DFT results

| Crystal | Space group | System | Theory | Photodiode electron mobility μn [cm²/(V s)] | Hole mobility in the photodiode [cm²/(V s)] |
|---|---|---|---|---|---|
| Cd4BeTe5 | I-4 | wavelength: 450, thickness: 1000, diameter: 30, bias: 2, gap: HSE06, bands: semilocal | AMSET (on r²SCAN's bands) | 459.3 | 54.8 |